With rev-vdW-DF2, we obtain for the surface reaction SiFN(CH₃)₂_ads → N(CH₃)₂_ads + SiF_ads on Mo₅Si₃(110), Si termination a N-Si bond length in the transition state (breaking bond) of 2.55 Å, an imaginary frequency of the transition state (magnitude, rigid slab) of 129 cm^-1, a net Bader charge of the adsorbate at the transition state of -0.56 e and a change in forward activation energy on including zero-point energy of -0.02 eV.